{"compound": "Al₂La₃O₉Ti", "space_group": "No. 123", "method": "DFT (LDA)", "remark": "doubtful: it includes the strain energy of another functional's geometry", "ΔE_f [eV per atom]": -3.60}
{"compound": "ordered In₀.₅Ga₀.₅AlO₃", "space_group": "No. 8", "method": "DFT (LDA)", "calculated E_g^dir [eV]": 2.691}
{"compound": "2H-CuGaO2", "space_group": "P63/mmc", "method": "DFT-PBE", "mass density [g/cm^3]": 6.000, "mean distance to the closest neighbouring atom [Å]": 1.910, "a [Å]": 3.022, "c-axis length [Å]": 11.57, "⟨d⟩ from the Ga site to its 6 NNs [Å]": 2.021, "experiment": "CuGaO2 (R-3m): density 6.034 g/cm³ (X-ray)"}
{"compound": "epsilon-GaTe", "method": "PBE+D3", "ΔE_f [eV per atom]": -0.39, "experiment": "GaTe (C2/m): formation enthalpy -78.8 kJ/mol, or -0.40835 eV/atom (298 K, calorimetry)"}
{"compound": "ordered As₂Se₁.₅S₁.₅", "system": "2D form, uniaxially strained by +2% along a shortest lattice vector", "method": "DFT-PBE", "remark": "doubtful", "electron affinity [eV]": 3.66}
{"compound": "PtS₂SnTe₂", "space_group": "No. 10", "method": "DFT-PBEsol", "remark": "doubtful", "a [Å]": 5.614}
{"compound": "FeGa₃", "space_group": "No. 136", "system": "(001)-plane biaxial strain: +2.4%", "method": "DFT-r2SCAN", "electron band mass [mₑ]": 1.06}
{"compound": "HfFeH2", "space_group": "Cmmm", "method": "DFT-PBE", "remark": "doubtful", "DOS near E_F (about ±0.2 eV) [states/eV per atom]": 0.549}
{"compound": "BGaN₄Y₂", "space_group": "No. 6", "method": "HSE06@PBE", "calculated electronic band gap [eV]": 2.94}
{"compound": "SbSe₃", "space_group": "No. 123", "system": "constrained to the AgSe₃ lattice", "method": "DFT-PBEsol", "mean distance to the closest neighbouring atom [Å]": 2.758, "⟨d⟩ from the Sb site to its 6 NNs [Å]": 2.780}
{"compound": "GaPbPt₆", "space_group": "No. 123", "method": "DFT-PBE", "atomic volume [Å3/atom]": 16.5}
{"compound": "AsRu₂Si", "space_group": "No. 225", "method": "DFT-PBE", "remark": "without LO-TO splitting", "highest Γ-point phonon frequency [cm^-1]": 256}